First-principles data

Q: What does r²SCAN give for Ga2 Ge1 P4 Zn1 (space group #121)?
A: The calculated energy gap is 1.6 eV.

Task: estimate the HSE result for MgSn4Te5 (space group C2/m).
Answer: calculated energy gap 0.3 eV

Q: What does HSE give for Sc2O2Te (space group I4/mmm)?
A: The calculated energy gap is 0.6 eV.

Task: estimate the HSE result for ordered CsSn0.5Ge0.5Te2 (space group #14).
Answer: calculated energy gap 1.6 eV

Task: estimate the HSE result for B6 Hf1 Lu1 V1 (space group #55).
Answer: calculated energy gap 0.0 eV

Task: estimate the HSE result for CdZnSb3As (space group P41).
Answer: calculated energy gap 0.7 eV

Task: estimate the DD-RSH-CAM with spin-orbit coupling result for Ba2 Cs1 F1 Ge1 O4 (space group #140).
Answer: calculated energy gap 7.7 eV

Task: estimate the evGW0 result for Be1 Mg2 N2 (space group #166).
Answer: calculated energy gap 3.6 eV